PET-OMAD-S (machine-learned potential) run on Mg3Y6Al2In in Immm, +3% shear strain between [010] and [001] finished: lowest optical phonon at the zone centre (negative if imaginary) = 44.39 cm⁻¹
HSE06+D3(BJ) run on MgZnPb2Br8 in C2/m, -4.5% uniaxial strain along [010], other dimensions held finished: lowest optical phonon at the zone centre (negative if imaginary) = 28.49 cm⁻¹
r²SCAN run on BaScCuS3 in Cmcm finished: lowest optical phonon at the zone centre (negative if imaginary) = 65.21 cm⁻¹, mean lattice thermal conductivity at 300 K = 3.147 W/(m K), mean lattice thermal conductivity at 300 K with a single isotope of each element = 3.168 W/(m K)
GGA-PBEsol run on Al2AsSb in Pmn21, at 1.5 GPa finished: lowest optical phonon at the zone centre (negative if imaginary) = 36.53 cm⁻¹, mean lattice thermal conductivity at 300 K = 21.11 W/(m K), mean lattice thermal conductivity at 300 K with a single isotope of each element = 21.35 W/(m K)
HSE run on C2 Nb1 Ti1 in R3m finished: lowest optical phonon at the zone centre (negative if imaginary) = 193.5 cm⁻¹
PET-OMat-S (machine-learned potential) run on HfSe in I41md, on the lattice of HfS finished: lowest optical phonon at the zone centre (negative if imaginary) = 125.4 cm⁻¹
PET-OMAD-S+D3(BJ) (machine-learned potential) run on S2 Te1 in R3̄m (remark: doubtful: it relaxed to a cell whose proportions differ from the given one's by over 8%) finished: lowest optical phonon at the zone centre (negative if imaginary) = 115.3 cm⁻¹
r²SCAN run on double perovskite Ba₂ScSbO₆ finished: lowest optical phonon at the zone centre (negative if imaginary) = 120.5 cm⁻¹, mean lattice thermal conductivity at 300 K = 8.742 W/(m K), mean lattice thermal conductivity at 300 K with a single isotope of each element = 8.790 W/(m K)
r²SCAN run on Cu1 Nb2 O1 S5 in P1, +4.5% uniaxial strain along [010], other dimensions held finished: lowest optical phonon at the zone centre (negative if imaginary) = 87.37 cm⁻¹
PET-OMat-S (machine-learned potential) run on Ca2Mg2Au4AlGa in C222, -3% biaxial strain in the (010) plane finished: lowest optical phonon at the zone centre (negative if imaginary) = 28.27 cm⁻¹
rVV10 run on Br1 Cl2 I1 in P1̄, at 4 GPa finished: lowest optical phonon at the zone centre (negative if imaginary) = 52.60 cm⁻¹
GGA-PBEsol run on Mo1 Nb2 P5 Ta2 in P6̄m2 finished: lowest optical phonon at the zone centre (negative if imaginary) = 87.92 cm⁻¹, resistivity from phonons at 300 K (in the basal plane) = 28.27 μΩ cm, resistivity from phonons at 300 K (along c) = 27.05 μΩ cm, electron-phonon coupling constant λ = 0.172, electrons' mean free path at 300 K = 12.82 nm
r²SCAN run on In4Ga3P7 in R3m finished: lowest optical phonon at the zone centre (negative if imaginary) = 34.65 cm⁻¹, mean lattice thermal conductivity at 300 K = 29.27 W/(m K), lattice thermal conductivity across the c axis at 300 K = 31.74 W/(m K), lattice thermal conductivity along the c axis at 300 K = 24.34 W/(m K), mean lattice thermal conductivity at 300 K with a single isotope of each element = 29.78 W/(m K)
SevenNet-l3i5 (machine-learned potential) run on Ca1 Mn2 P2 in P3̄m1, +1.5% uniaxial strain along [0001], other dimensions held finished: lowest optical phonon at the zone centre (negative if imaginary) = 134.7 cm⁻¹
r²SCAN run on Al2 As1 In2 Sb3 in P4̄m2, on the lattice of In2Al2PSb3 finished: lowest optical phonon at the zone centre (negative if imaginary) = 45.90 cm⁻¹
r²SCAN run on O1 V1 in P4/nmm, +2.25% shear strain between [100] and [001] finished: lowest optical phonon at the zone centre (negative if imaginary) = 134.4 cm⁻¹
GGA-PBEsol run on HgGa4Sb4Te in R3m finished: lowest optical phonon at the zone centre (negative if imaginary) = 21.01 cm⁻¹
DFT-LDA run on In4GaP5 in I-4 finished: lowest optical phonon at the zone centre (negative if imaginary) = 77.62 cm⁻¹
r²SCAN run on Mo3 Nb5 in P4/mmm, at 3 GPa finished: lowest optical phonon at the zone centre (negative if imaginary) = 52.87 cm⁻¹
HSE run on Z-phase TaCrN, +1% biaxial strain in the (100) plane finished: lowest optical phonon at the zone centre (negative if imaginary) = 112.1 cm⁻¹
MACE-MPA-0 (machine-learned potential) run on Rh4AgLi in Pmmm, +3.6% shear strain between [010] and [001] finished: lowest optical phonon at the zone centre (negative if imaginary) = 64.00 cm⁻¹
HSE06+D3(BJ) run on Ga6Se5S in P3m1 finished: lowest optical phonon at the zone centre (negative if imaginary) = 19.38 cm⁻¹
GGA-PBEsol run on full-Heusler TaFe₂Al in Fm3̄m, +0.8% biaxial strain in the (110) plane finished: lowest optical phonon at the zone centre (negative if imaginary) = 208.7 cm⁻¹, mean lattice thermal conductivity at 300 K = 27.13 W/(m K), mean lattice thermal conductivity at 300 K with a single isotope of each element = 27.39 W/(m K)
SevenNet-0 (machine-learned potential) run on Au5 Sc1 in F4̄3m, on the lattice of YAu5 finished: lowest optical phonon at the zone centre (negative if imaginary) = -58.06 cm⁻¹